Formula; Space group; Method; Remark; Result
BaCu2ZrSe4; I222; r2SCAN+rVV10; -; "a-axis electron effective mass 0.48 m0; electron effective mass along c 0.67 m0; electron effective mass along b 0.88 m0"
SiO2 (silicon dioxide); P-1; r2SCAN; -; "Si 3p PDOS per atom integrated over occupied states 0.9; DOS-weighted average of E − E_VBM over occupied Si 3p states -4.51 eV; O 2p PDOS per atom integrated over occupied states 5.2; DOS-weighted average of E − E_VBM over occupied O 2p states -2.65 eV"
C9H9BrN2O4; P-1; r2SCAN+rVV10; -; "11 component of the elastic stiffness tensor in Voigt notation 23.3 GPa; 12 component of the elastic stiffness tensor in Voigt notation 11.4 GPa; 13 component of the elastic stiffness tensor in Voigt notation 13.5 GPa; 22 component of the elastic stiffness tensor in Voigt notation 19.5 GPa; 23 component of the elastic stiffness tensor in Voigt notation 17.0 GPa; 33 component of the elastic stiffness tensor in Voigt notation 28.5 GPa"
Ag2CuAlTe4; I-4; r2SCAN+rVV10; -; density of states at the Fermi level 0.77 per eV per atom
Y6In5Sn; Immm; r2SCAN; -; "Sn 5s PDOS per atom integrated over occupied states 1.4; centre of gravity of the occupied Sn 5s states with respect to the Fermi energy -7.89 eV; Sn 5p PDOS per atom integrated over occupied states 2.9; centre of gravity of the occupied Sn 5p states with respect to the Fermi energy -2.67 eV"
AuZn6Ga2; Immm; r2SCAN; -; "Au 5d partial density of states at the Fermi level per eV per Au atom 0.037; Zn 3d partial density of states at the Fermi level per eV per Zn atom 0.010; Ga 4s partial density of states at the Fermi level per eV per Ga atom 0.057; Ga 4p partial density of states at the Fermi level per eV per Ga atom 0.54"
BaIn2Ga; Amm2; r2SCAN; -; "volume-normalised absorption cross-section of a small spherical particle in water over 400–700 nm 13 μm²/μm³; volume-normalised absorption cross-section of a small spherical particle in water over 700–1350 nm 4.6 μm²/μm³"
CsRbNaP; P-3m1; r2SCAN+rVV10 shifted to the HSE06 gap; -; "refractive index extrapolated to infinite wavelength 2.54; ion-clamped dielectric constant 6.47; n at 589 nm 3.11; birefringence in the long-wavelength limit 0.047; refractive-index anisotropy at 589 nm 0.225; direct optical absorption onset E_onset at 1 μm⁻¹ 1.30 eV"
Y3Mg3NiPt2; P-62m; r2SCAN; -; density of states at the Fermi level 0.85 per eV per atom
Ca2Zn3InAl4; P-4m2; r2SCAN; metallic, and in good metals electrons carry most of the heat; "K/G 1.52; longitudinal wave velocity 5.38 km s⁻¹; transverse speed of sound 3.19 km s⁻¹; average sound speed v_avg 3.53 km s⁻¹; TD 386 K; minimal lattice thermal conductivity (k_min) 0.88 W/m-K"
CeU2S5; Pna21; r2SCAN; -; average volume per atom 22.8 Å3/atom
AuSc6S4; Cmcm; r2SCAN; metallic, and in good metals electrons carry most of the heat; "K/G 1.85; longitudinal wave velocity 6.01 km s⁻¹; transverse speed of sound 3.37 km s⁻¹; average sound speed v_avg 3.75 km s⁻¹; TD 419 K; minimal lattice thermal conductivity (k_min) 1.0 W/m-K"